Calculations on rhombohedral Pb4 Se3 Te1 in R-3m with DFT (PBE) (remark: doubtful: it includes the strain energy of another functional's geometry) yield a formation energy from the elements of -0.51 eV atom⁻¹.
Calculations on tetragonal Cr1 Mn2 N1 Sc1 in P4/mmm with DFT-LDA yield a formation energy from the elements of -0.43 eV atom⁻¹.
With SevenNet-0 (machine-learned potential), we obtain for rhombohedral O3 Tl1 Y1 in R32 a formation energy from the elements of -2.11 eV atom⁻¹.
With DFT (PBE), we obtain for Cu2FeH6 in Fm-3m a formation energy from the elements of 0.33 eV atom⁻¹.
With revTPSS, we obtain for trigonal B2 N1 P1 in P3m1 a formation energy from the elements of -0.22 eV atom⁻¹.
With DFT (PBE), we obtain for tetragonal Hf1 O4 V1 in I4_1md a formation energy from the elements of -2.86 eV atom⁻¹.
With DFT (PBEsol), we obtain for monoclinic C4 Ge4 Si5 Sn3 in Pm a formation energy from the elements of 0.36 eV atom⁻¹.
With MS2, we obtain for cubic Mg1 S4 Sc2 in Fd-3m (I41/amd before relaxation) (remark: doubtful: it includes the strain energy of another functional's geometry) a formation energy from the elements of -2.01 eV atom⁻¹.
Calculations on rhombohedral Ag1 Li1 Nb2 O6 in R3 with DFT (PBE) yield a formation energy from the elements of -2.20 eV atom⁻¹.
With PET-OMat-S (machine-learned potential), we obtain for monoclinic Ge1 N4 Sn2 in Pm a formation energy from the elements of 0.18 eV atom⁻¹.
Calculations on tetragonal O6 Sn1 Sr2 Ti1 in I4/m with DFT (PBEsol) yield a formation energy from the elements of -2.78 eV atom⁻¹.
Calculations on orthorhombic C3 N3 Ta5 Ti1 in Imm2 with DFT (PBE) (remark: doubtful: it includes the strain energy of another functional's geometry) yield a formation energy from the elements of -0.81 eV atom⁻¹.